Simulation summary

1. Sn1 Y1 Zn1 [P63/mmc], neutral vacant Zn site, Zn-rich: r²SCAN E_f (unrelaxed) 1.07 eV
2. N1 Nb3 Zn3 [Fd-3m], neutral vacant N site, N-rich: r²SCAN E_f (unrelaxed) 3.76 eV, ΔM_net 0.0 μ_B
3. Ba2 C2 F3 O6 Y1 [Pbcn], neutral vacant O site, Wyckoff 8d, x = 0.2, y = 0.12, z = 0.86, oxygen-rich growth: r²SCAN E_f (unrelaxed) 5.25 eV, ΔM_net 0.0 μ_B
4. ordered HgSe0.8S0.2 [R3m], neutral vacant Se site, 3a site (0, 0, 0.15), Se-rich conditions: r²SCAN+rVV10 (remark: ends as Hg on Se's site beside a vacancy of Hg) E_f (unrelaxed) 2.84 eV
5. Nb2CS MAX phase, neutral vacant Nb site, Nb-rich: r²SCAN E_f (unrelaxed) 1.75 eV, ΔM_net 0.0 μ_B
6. Ge1 Mo1 Zr1 [Pnma], neutral vacant Zr site, Zr-rich: r²SCAN E_f (unrelaxed) 3.88 eV, ΔM_net 0.0 μ_B
7. B1 F1 H4 N1 O4 P1 [P213], neutral vacant H site, 4a site (0.2, 0.2, 0.2), H-rich conditions: r²SCAN E_f (unrelaxed) 3.45 eV, ΔM_net 1 μ_B
8. Ni1 S4 V2 [C2/m], neutral vacant S site, 4i, frac. coords. 0.37 0 0.02, μ_S at the S-rich limit: r²SCAN E_f (unrelaxed) 2.85 eV, ΔM_net 2 μ_B
9. Al1 O3 Y1 [Pnma], neutral vacant Al site, Al-rich: r²SCAN E_f (unrelaxed) 14.35 eV, ΔM_net 1 μ_B
10. Li1 Rb2 S4 V1 [Fddd], neutral vacant Rb site, Rb-rich: r²SCAN+rVV10 E_f (unrelaxed) 4.45 eV
11. Ba2Cu2P2Te2O13 [C2/c], neutral P vacancy, P-rich: r²SCAN E_f (unrelaxed) 15.72 eV, ΔM_net 1 μ_B
12. thortveitite-type Zn2P2O7, neutral vacant O site, Wyckoff position 2c at (0, 0, 0.5), O-rich limit: r²SCAN E_f (unrelaxed) 5.46 eV, ΔM_net 0.0 μ_B
13. thortveitite-type Sc2Si2O7, neutral vacant O site, Wyckoff position 2c at (0, 0, 0.5), O-rich limit: r²SCAN E_f (unrelaxed) 6.67 eV, ΔM_net 0.0 μ_B
14. ordered BeSnAs1.5P0.5 [C2], neutral vacant As site, Wyckoff position 4c at (0.25, 0.74, 0.7), As-rich limit: r²SCAN E_f (unrelaxed) 3.01 eV, ΔM_net 1 μ_B
15. Au3 Bi4 Pr3 [I-43d], neutral vacant Pr site, Pr-rich: r²SCAN+rVV10 E_f (unrelaxed) 4.83 eV
16. B1 Ni4 Pr1 [P6/mmm], neutral vacant B site, B-rich: r²SCAN E_f (unrelaxed) 1.57 eV, change in total magnetic moment excluding 4f moments 0.0 μ_B
17. Ba1 Ir4 Sn6 [I-42m], neutral vacant Sn site, Wyckoff position 4c at (0, 0.5, 0), Sn-rich limit: r²SCAN E_f (unrelaxed) 2.30 eV, ΔM_net 0.0 μ_B
18. F6 Sn1 Zr1 [P2/c], neutral vacant F site, at (0.31, 0.17, 0.81), Wyckoff 4g, in the F-rich regime: r²SCAN+rVV10 E_f (unrelaxed) 5.96 eV, ΔM_net 1 μ_B
19. Ag2 K1 S4 Sb1 [I-42m], neutral vacant K site, K-rich: r²SCAN+rVV10 E_f (unrelaxed) 3.53 eV
20. xenotime YPO4, neutral vacant P site, P-rich: r²SCAN E_f (unrelaxed) 17.59 eV, ΔM_net 1 μ_B
21. Nb1 Te4 [P4/ncc], neutral vacant Te site, at (0.03, 0.15, 0.67), Wyckoff 16g, in the Te-rich regime: r²SCAN+rVV10 E_f (unrelaxed) 1.46 eV, ΔM_net 0.0 μ_B
22. monoclinic wolframite-type CuWO4 [P2/c], neutral Cu vacancy, Cu-rich: r²SCAN E_f (unrelaxed) 4.41 eV
23. Ca2NiN2 [I4/mmm], neutral N vacancy, N-rich: r²SCAN E_f (unrelaxed) 2.96 eV, ΔM_net 1 μ_B
24. MgNi2Bi4 [Cmcm], neutral Mg vacancy, Mg-rich: r²SCAN+rVV10 E_f (unrelaxed) 1.41 eV, ΔM_net 0.0 μ_B